r2SCAN gives MnTaMoO6 [P42nm] a Curie Weiss temperature of -23 K.

r2SCAN gives Nb3Cr2Mn7 [R-3m] a Curie Weiss temperature of -2130 K.

r2SCAN gives BiRu2O6 [P-31m] a Curie Weiss temperature of 149 K.

r2SCAN predicts that PbTcO3 [Fd-3m] has a Curie Weiss temperature of 105 K.